First-principles data

formula, system, method, remark, ¹⁷O quadrupolar coupling constant C_Q [MHz]
amorphous InGaZnO4 of low density (5.53 g/cm³), "O atom (bonded to 1 Ga and 2 Zn; to 1 In, 1 Ga and 2 Zn without the defect; 2.90 Å from the defect) at an O vacancy holding one H (charge -1; as H on metal; the missing O was bonded to 2 In and 1 Ga; nearest metals Ga at 2.0 Å, In at 2.6 Å, In at 2.9 Å, Ga at 2.9 Å and Zn at 3.3 Å)", HSE06 on r2SCAN geometries, "such values missed their lab check; a learned potential made the glass; metals trap two of the electrons, and in HSE06 such forms are almost never as stable as charge +1", -4.74